Calculated properties

gaseous AlH(iBu) (name: hydrido(isobutyl)aluminium) was studied in G0W0@ωB97X-D3(BJ)//ωB97X-D3(BJ) (remark: not checked against measurements), where its electron binding energy of occupied level 7, numbered downward from the highest with degenerate levels taken together equals 13.1 eV, its electron binding energy of occupied level 8, numbered downward from the highest with degenerate levels taken together equals 13.5 eV, its electron binding energy of occupied level 9, numbered downward from the highest with degenerate levels taken together equals 13.8 eV, its electron binding energy of occupied level 10, numbered downward from the highest with degenerate levels taken together equals 15.0 eV, its electron binding energy of occupied level 11, numbered downward from the highest with degenerate levels taken together equals 15.9 eV and its electron binding energy of occupied level 12, numbered downward from the highest with degenerate levels taken together equals 18.6 eV.
gaseous HfF2 (name: hafnium difluoride) was studied in G0W0@ωB97X-D3(BJ)//ωB97X-D3(BJ) (remark: not checked against measurements; the spin-orbit correction may lower a closed shell slightly too much), where its electron binding energy of occupied level 7, numbered downward from the highest with degenerate levels taken together equals 36.2 eV.
gaseous YCl3(PH3) (name: trichloro(phosphine)yttrium) was studied in G0W0@ωB97X-D3(BJ)//ωB97X-D3(BJ) (remark: not checked against measurements), where its electron binding energy of occupied level 7, numbered downward from the highest with degenerate levels taken together equals 22.8 eV, its electron binding energy of occupied level 8, numbered downward from the highest with degenerate levels taken together equals 23.6 eV, its electron binding energy of occupied level 9, numbered downward from the highest with degenerate levels taken together equals 23.8 eV and its electron binding energy of occupied level 10, numbered downward from the highest with degenerate levels taken together equals 33.3 eV.
gaseous YI2(OH) (name: hydroxodiiodoyttrium) was studied in G0W0@ωB97X-D3(BJ)//ωB97X-D3(BJ) (remark: not checked against measurements), where its electron binding energy of occupied level 7, numbered downward from the highest with degenerate levels taken together equals 20.3 eV, its electron binding energy of occupied level 8, numbered downward from the highest with degenerate levels taken together equals 29.8 eV, its electron binding energy of occupied level 9, numbered downward from the highest with degenerate levels taken together equals 33.7 eV and its electron binding energy of occupied level 10, numbered downward from the highest with degenerate levels taken together equals 34.1 eV.
Within G0W0@ωB97X-D3(BJ)//ωB97X-D3(BJ), gaseous MoCl3Br (name: bromotrichloromolybdenum) (remark: not checked against measurements) is found to have an electron binding energy of occupied level 7, numbered downward from the highest with degenerate levels taken together of 13.1 eV, an electron binding energy of occupied level 8, numbered downward from the highest with degenerate levels taken together of 13.1 eV, an electron binding energy of occupied level 9, numbered downward from the highest with degenerate levels taken together of 13.4 eV, an electron binding energy of occupied level 10, numbered downward from the highest with degenerate levels taken together of 13.9 eV, an electron binding energy of occupied level 11, numbered downward from the highest with degenerate levels taken together of 14.0 eV and an electron binding energy of occupied level 12, numbered downward from the highest with degenerate levels taken together of 24.4 eV.
gaseous Hf(vinyl)Cl3 (name: trichloro(vinyl)hafnium) was studied in G0W0@ωB97X-D3(BJ)//ωB97X-D3(BJ) (remark: not checked against measurements), where its electron binding energy of occupied level 7, numbered downward from the highest with degenerate levels taken together equals 13.9 eV, its electron binding energy of occupied level 8, numbered downward from the highest with degenerate levels taken together equals 14.5 eV, its electron binding energy of occupied level 9, numbered downward from the highest with degenerate levels taken together equals 16.1 eV, its electron binding energy of occupied level 10, numbered downward from the highest with degenerate levels taken together equals 19.2 eV, its electron binding energy of occupied level 11, numbered downward from the highest with degenerate levels taken together equals 24.5 eV and its electron binding energy of occupied level 12, numbered downward from the highest with degenerate levels taken together equals 24.8 eV.
gaseous WO2(OH) (name: hydroxodioxotungsten) was studied in G0W0@ωB97X-D3(BJ)//ωB97X-D3(BJ) (remark: not checked against measurements), where its electron binding energy of occupied level 7, numbered downward from the highest with degenerate levels taken together equals 14.2 eV, its electron binding energy of occupied level 8, numbered downward from the highest with degenerate levels taken together equals 14.9 eV, its electron binding energy of occupied level 9, numbered downward from the highest with degenerate levels taken together equals 18.8 eV, its electron binding energy of occupied level 10, numbered downward from the highest with degenerate levels taken together equals 28.2 eV, its electron binding energy of occupied level 11, numbered downward from the highest with degenerate levels taken together equals 28.6 eV and its electron binding energy of occupied level 12, numbered downward from the highest with degenerate levels taken together equals 32.0 eV.
Within G0W0@ωB97X-D3(BJ)//ωB97X-D3(BJ), gaseous pyrazine is found to have an electron binding energy of occupied level 7, numbered downward from the highest with degenerate levels taken together of 15.3 eV, an electron binding energy of occupied level 8, numbered downward from the highest with degenerate levels taken together of 16.9 eV, an electron binding energy of occupied level 9, numbered downward from the highest with degenerate levels taken together of 17.3 eV and an electron binding energy of occupied level 10, numbered downward from the highest with degenerate levels taken together of 17.8 eV.
gaseous borazine was studied in G0W0@ωB97X-D3(BJ)//ωB97X-D3(BJ), where its electron binding energy of occupied level 7, numbered downward from the highest with degenerate levels taken together equals 18.7 eV.
gaseous Cu(NEt2) (name: (diethylamido)copper) was studied in G0W0@ωB97X-D3(BJ)//ωB97X-D3(BJ) (remark: not checked against measurements), where its electron binding energy of occupied level 7, numbered downward from the highest with degenerate levels taken together equals 11.8 eV, its electron binding energy of occupied level 8, numbered downward from the highest with degenerate levels taken together equals 12.7 eV, its electron binding energy of occupied level 9, numbered downward from the highest with degenerate levels taken together equals 13.6 eV, its electron binding energy of occupied level 10, numbered downward from the highest with degenerate levels taken together equals 14.0 eV, its electron binding energy of occupied level 11, numbered downward from the highest with degenerate levels taken together equals 14.8 eV and its electron binding energy of occupied level 12, numbered downward from the highest with degenerate levels taken together equals 15.3 eV.
Within G0W0@ωB97X-D3(BJ)//ωB97X-D3(BJ), gaseous SiMe2(OH)2 (name: dihydroxydimethylsilane) is found to have an electron binding energy of occupied level 7, numbered downward from the highest with degenerate levels taken together of 14.1 eV, an electron binding energy of occupied level 8, numbered downward from the highest with degenerate levels taken together of 14.5 eV, an electron binding energy of occupied level 9, numbered downward from the highest with degenerate levels taken together of 14.6 eV, an electron binding energy of occupied level 10, numbered downward from the highest with degenerate levels taken together of 14.7 eV, an electron binding energy of occupied level 11, numbered downward from the highest with degenerate levels taken together of 17.7 eV and an electron binding energy of occupied level 12, numbered downward from the highest with degenerate levels taken together of 18.6 eV.
Within G0W0@ωB97X-D3(BJ)//ωB97X-D3(BJ), gaseous SnH(NMe2)2 (name: bis(dimethylamido)hydridotin) (remark: not checked against measurements) is found to have an electron binding energy of occupied level 7, numbered downward from the highest with degenerate levels taken together of 11.2 eV, an electron binding energy of occupied level 8, numbered downward from the highest with degenerate levels taken together of 11.4 eV, an electron binding energy of occupied level 9, numbered downward from the highest with degenerate levels taken together of 13.0 eV, an electron binding energy of occupied level 10, numbered downward from the highest with degenerate levels taken together of 13.7 eV, an electron binding energy of occupied level 11, numbered downward from the highest with degenerate levels taken together of 13.8 eV and an electron binding energy of occupied level 12, numbered downward from the highest with degenerate levels taken together of 14.1 eV.
gaseous TaBr2 (name: tantalum dibromide) was studied in G0W0@ωB97X-D3(BJ)//ωB97X-D3(BJ) (remark: not checked against measurements; a ground state's spin is unsure), where its electron binding energy of occupied level 7, numbered downward from the highest with degenerate levels taken together equals 23.6 eV and its electron binding energy of occupied level 8, numbered downward from the highest with degenerate levels taken together equals 24.2 eV.
gaseous TiCpBr3 (name: tribromo(cyclopentadienyl)titanium) was studied in G0W0@ωB97X-D3(BJ)//ωB97X-D3(BJ) (remark: not checked against measurements), where its electron binding energy of occupied level 7, numbered downward from the highest with degenerate levels taken together equals 14.2 eV, its electron binding energy of occupied level 8, numbered downward from the highest with degenerate levels taken together equals 14.6 eV, its electron binding energy of occupied level 9, numbered downward from the highest with degenerate levels taken together equals 14.9 eV, its electron binding energy of occupied level 10, numbered downward from the highest with degenerate levels taken together equals 18.6 eV, its electron binding energy of occupied level 11, numbered downward from the highest with degenerate levels taken together equals 19.1 eV and its electron binding energy of occupied level 12, numbered downward from the highest with degenerate levels taken together equals 23.4 eV.
gaseous Ru(CO)(PF3) (name: carbonyl(trifluorophosphine)ruthenium) was studied in G0W0@ωB97X-D3(BJ)//ωB97X-D3(BJ) (remark: not checked against measurements; a ground state's spin is unsure), where its electron binding energy of occupied level 7, numbered downward from the highest with degenerate levels taken together equals 15.4 eV, its electron binding energy of occupied level 8, numbered downward from the highest with degenerate levels taken together equals 15.8 eV, its electron binding energy of occupied level 9, numbered downward from the highest with degenerate levels taken together equals 17.0 eV, its electron binding energy of occupied level 10, numbered downward from the highest with degenerate levels taken together equals 18.1 eV, its electron binding energy of occupied level 11, numbered downward from the highest with degenerate levels taken together equals 18.8 eV and its electron binding energy of occupied level 12, numbered downward from the highest with degenerate levels taken together equals 22.1 eV.
Within G0W0@ωB97X-D3(BJ)//ωB97X-D3(BJ), gaseous GeF(NH2)3 (name: triaminofluorogermane) (remark: not checked against measurements) is found to have an electron binding energy of occupied level 7, numbered downward from the highest with degenerate levels taken together of 26.7 eV, an electron binding energy of occupied level 8, numbered downward from the highest with degenerate levels taken together of 27.5 eV and an electron binding energy of occupied level 9, numbered downward from the highest with degenerate levels taken together of 35.4 eV.